r2SCAN+rVV10 run on a free-standing (112) film of 8 cation layers cut from tetragonal (P42/nmc) HfO2, indexed on a 3.6 × 3.6 × 5.2 Å cell, with 3 H2O taken up on each face per 36 Å² cell (remark: the same calculation in HSE06 missed its lab check; it may have no barrier to the lower form; some molecules are loosely bound and turn easily; sensitive to the arrangement of H; only metastable; the k-mesh can miss a band edge) finished: ionization energy (IE) from the bulk VBM to the mean vacuum level of the two faces = 6.28 eV
r2SCAN+rVV10 run on slab model of the antipolar orthorhombic Pbca Hf0.5Zr0.5O2 (010) surface (free-standing, 5 cation layers), 10.0 x 5.2 x 5.1 Å reference cell for hkl, interleaved Hf and Zr planes, uncovered surfaces (remark: the same calculation in HSE06 missed its lab check; the k-mesh can miss a band edge) finished: bulk-referenced IP of the surface with the higher vacuum energy = 9.09 eV, ionisation potential from the bulk valence band maximum at the lower-vacuum-level face = 8.21 eV
one-shot HSE06 on r2SCAN+rVV10 orbitals and geometries run on M-phase (P21/c) ZrO2 (-111) film with 5 layers of metal ions and vacuum on both sides, H2O coverage of 4 per 44 Å² on each side (remark: not checked against measurements; some molecules are loosely bound and turn easily; sensitive to the arrangement of H; the k-mesh can miss a band edge) finished: E_vac − E_VBM averaged over both surfaces = 6.31 eV, EA (average of both surfaces) = 0.90 eV, calculated band gap (counting any surface states) = 5.41 eV